Calculated properties

According to r2SCAN, Cr on Si's site at the Frank partial of interstitial type in elemental silicon in Fd-3m (Burgers vector 1/3⟨111⟩, line along ⟨110⟩, fault plane (111), core structure: 5/7 ring, with every atom fourfold, one defect per 15.4 Å of line) has a distance from Cr to its nearest atom (in the bulk, charge 0) of 2.41 Å, a Löwdin charge of Cr (in the bulk, charge 0) of 0.72 e, a Hirshfeld moment of Cr (in the bulk, charge 0) of 2.75 μB and a relaxation volume (in the bulk, charge 0) of 3.4 Å³.